Computed values

Crystal, Space group, System, Method, Lowest optical-branch frequency at the BZ center (negative for an imaginary mode) [cm⁻¹]
AuAlS2, P2/c, +0.75% uniaxial strain along [001], PET-OMat-S+D3(BJ) (machine-learned potential), 44.44
IrPt, P4/nmm, on the lattice of FePt, PET-OMat-S (machine-learned potential), 114.7